{"compound": "reaction Ru(dmbd)* + O* → Ru* + CH3C(CH2)C(CH2)(CH3)O* on Ru(10-11)", "system": "dmbd: 2,3-dimethylbutadiene", "method": "harmonic transition-state theory on rev-vdW-DF2", "remark": "this method missed its lab check on barriers; the saddle is only one stage's, and another may be higher; DFT didn't follow the whole path", "log10(kf/s⁻¹) at 200 °C, per site at unit coverages": -16.2, "log10(kf/s⁻¹) at 300 °C, per site at unit coverages": -11.3, "log10(kf/s⁻¹) at 400 °C, per site at unit coverages": -7.9, "log10 kb (s⁻¹ per site, unit coverages) at 300 °C": -2.2}